PET-OMAD-S (machine-learned potential) run on Ag2Cd2I5Cl in Cm (remark: doubtful: it relaxed to a cell whose proportions differ from the given one's by over 8%) finished: maximum zone-centre vibrational frequency of the computational cell = 177.3 cm⁻¹, enthalpy of mixing ΔH_mix from the C2/m end members AgCdCl₃ and AgCdI₃ = -5.174 meV/atom
SevenNet-0 (machine-learned potential) run on Zr₆Cr₃Ir₂Pd in Cmmm finished: isotropic shear modulus μ (Hill approximation) = 51.41 GPa, Hill-averaged Young's modulus = 142.4 GPa, polycrystalline Poisson's ratio ν (Hill average) = 0.385, aggregate compressional wave velocity V_P = 5.394 km s⁻¹, polycrystalline transverse sound velocity = 2.334 km s⁻¹, elastic Debye temperature θ_D = 302.3 K
r2SCAN+SOC run on Co₆Zn₃Si₂Ge in Cmmm finished: DOS near E_F (about ±0.4 eV) = 0.538 states/eV per atom
PBEsol run on Lu2FeZnO6 in R-3 finished: bulk elastic modulus = 144 GPa